DFT results

LDA run on tetragonal Cs2HgSnTe4 (space group I-42m, no. 121) finished: hole effective mass (harmonic mean over directions) = 0.433 mₑ, G_H = 9.50 GPa, Hill Young's modulus E_H = 24.76 GPa, second-order elastic constant C11 = 33.89 GPa, second-order elastic constant C12 = 14.26 GPa